Calculated properties

* tetragonal FeCoPt2Ni4 intermetallic in P-4m2: DFT (r2SCAN) DOS near EF (about ±0.4 eV) 0.837 states/eV per atom, spin polarisation near the Fermi level -65.92 %, maximum local spin moment 3.231 μB
* borazine (BNH2), at 1.5 GPa: HISS effective mass of electrons 1.31 m_e